Within r²SCAN, an In atom (bonded to 5 O; to 6 O without the defect; 2.53 Å from the defect) at an O vacancy holding two H (charge 0; as two H on metals; the missing O was bonded to 2 In and 2 Ga; nearest metals Ga at 1.8 Å, In at 2.1 Å, Ga at 2.4 Å, In at 2.5 Å and In at 3.6 Å) in a-InGaZnO4 obtained at a quenching rate of 270 K ps⁻¹ (remark: not checked against measurements; a learned potential made the glass; with the core hole its sign may differ) is found to have an initial-state chemical shift of the In 1s binding energy from its mean in the defect-free film of 0.60 eV and a change in the atom's initial-state In 1s binding energy on introducing the defect of 0.27 eV.